| Crystal | Space group | System | Method | Calculated band gap [eV] | experiment |
|---|---|---|---|---|---|
| Bi2Sr4O | I4/mmm | - | r2SCAN+D4 | 1.26 | - |
| LiInTe2 | Pnnm | - | PBEsol | 0.27 | LiInTe2 (tetragonal, I-42d): band gap 1.5 eV (direct) |
| InFeTi2 | P4/mmm | - | MS-B86bl | 0.00 | - |
| Pb3CdTe4 | R-3m | (11-20) surface, 9.0 Å film | PBEsol | 0.81 | - |
| AlGa2NAs2 | Cm | (010) face, slab thickness = 7.5 Å | PBEsol | 1.34 | - |
| InGa3N2As2 | Cm | - | HSE06 | 0.00 | - |
| ZnRu2W | P4/mmm | (110) face, slab thickness = 6.5 Å | HISS | 0.00 | - |
| Co4Rh3 | Imm2 | - | r²SCAN | 0.00 | - |
| MnMgRbCl6 | C2 | - | HSE06 | 1.99 | - |
| ordered MoSi1.5Ge0.5 | Amm2 | (010) face, slab thickness = 9.1 Å | r²SCAN | 0.00 | - |
| SiGe2N4 | P2_1/m | (010) face, slab thickness = 4.5 Å | HSE06@PBE | 1.73 | - |
| La4AuAg2Ga | R-3m | (10-10) surface, 6.1 Å film | HSE06 | 0.00 | - |